First-principles data

At the r2SCAN meta-GGA level, WCr3Pt4 [C2/m, no. 12] shows a net magnetization of 0.22 μB per atom.
At the r2SCAN+rVV10 level, Ti2WO7 [C2/m, no. 12] shows a net magnetization of 0.00 μB per atom.
According to r2SCAN+rVV10, Hg2GeBi4 [P3m1, no. 156] has a net magnetization of 0.00 μB per atom.
At the r2SCAN meta-GGA level, Ca3IrO5 [Pnma, no. 62] (remark: the magnetic order is undecided) shows a net magnetization of 0.11 μB per atom.
According to r2SCAN meta-GGA, Cu2ZrO3 [Pnna, no. 52] has a net magnetization of 0.00 μB per atom.
At the r2SCAN meta-GGA level, Ba2TaO5 [Immm, no. 71] shows a net magnetization of 0.12 μB per atom.
According to r2SCAN meta-GGA, V3Mn4Ga [P4/mmm, no. 123] has a net magnetization of 0.53 μB per atom.
At the r2SCAN meta-GGA level, Ge3MoN4 [Pnc2] shows a net magnetization of 0.00 μB per atom.